First-principles data

Formula  Case  Method  Remark  Shift in Zr 3d core-electron binding energy (CEBE) on going from ZrF₄ gas (vacuum-level zero) to the solid (Fermi-level zero) [eV]
TiN(001)/amorphous ZrO₂/TiN(001) with an excess of 5.2 O atoms nm⁻²  Zr atom (bonded to 5 O at 2.08 to 2.18 Å, 1 F at 2.24 Å and 1 N at 2.73 Å; bonded to the added F; 2.7 Å into the amorphous ZrO2 from the electrode's outer plane) at F on O's site (1.9 Å into the amorphous ZrO2 from the electrode's outer plane) in a stack  PBEsol ΔSCF on r²SCAN geometries  atoms' shifts narrowly missed their lab check; one small model of the interface; a final state screened by an electron from the metal, up to 1 eV under the poorly screened one; the oxide's binding energies are probably too high  -8.80